Simulation summary

a-HfO₂ with an OH site density of 6.7 sites/nm², reaction [C8H17O3P]* + HfCl4 → Cl* + [C8H17O3P]HfCl3* at a full inhibitor layer of octylphosphonic acid (bound by OctPO3H2 + OH* → PC8H17O3* + H* + H2O; 5.0 per nm²), 1.19 nm² periodic slab model
functional: HSE06-D3(BJ)//r²SCAN+rVV10
remark: not checked against measurements; one patch of a glass that a learned potential made; the reference layer relaxed to a lower form
energy of the adsorbed products relative to the separated reactants: 0.48 eV

bare TiN(100), reaction SiMe2(nOct)(NMe2) → SiMe2(nOct)* + NMe2* (SiMe2(nOct)(NMe2) = (dimethylamino)dimethyl(octyl)silane), 1.78 nm² cell
functional: optB88-vdW//r²SCAN+rVV10
remark: not checked against measurements
E(adsorbed products) − E(separated reactants), with the surface annealed: -1.09 eV

low-cristobalite SiO₂(101) carrying 4.9 Si-H moieties per nm², reaction Ru(PhEt)(Et-chd) → RuC16H22(H)* (in which its Ru-C bond parts, with what it took from the surface in brackets; Ru(PhEt)(Et-chd) = (1-ethyl-1,4-cyclohexadiene)(ethylbenzene)ruthenium), 1.63 nm² periodic slab model
functional: r²SCAN+rVV10
remark: not checked against measurements
energy of the adsorbed products relative to the separated reactants: -0.50 eV

bare Cu(110), reaction HfCl4 → HfCl3* + Cl* at a full inhibitor layer of butanethiol (bound by BuSH → C4H9S* + ½ H2; 5.6 per nm²), less one molecule per cell,, 1.08 nm² cell
functional: rev-vdW-DF2//r²SCAN+rVV10
remark: not checked against measurements; the inhibitors move aside, over an unknown barrier
energy of the adsorbed products relative to the separated reactants: -1.03 eV

bare tungsten(110), reaction AlMe2(OiPr) → AlMe(OiPr)* + Me* (AlMe2(OiPr) = isopropoxodimethylaluminium) at a full inhibitor layer of aniline (bound by aniline → C6H6N* + ½ H2; 2.7 per nm²), 1.48 nm² periodic slab model
functional: r²SCAN+rVV10
remark: not checked against measurements; the inhibitors move aside, over an unknown barrier
energy of the adsorbed products relative to the separated reactants: -0.56 eV